Crystal, Space group, Case, Theory, Result
Co₂RuTa, "I4/mmm, tetragonal", +0.8% (001) biaxial strain, r2SCAN, length of lattice vector a 3.736 Å; lattice parameter c 7.360 Å; density ρ 12.93 g/cc; nearest-neighbor distance averaged over all atoms 2.622 Å; distance from ruthenium to the closest atom in its first coordination shell 2.622 Å; maximum first-shell bond length around ruthenium 2.642 Å
Co₅Ta₄, "I4/mmm, tetragonal", -, r2SCAN, length of lattice vector a 8.043 Å; lattice parameter c 3.748 Å; density ρ 13.95 g/cc; nearest-neighbor distance averaged over all atoms 2.499 Å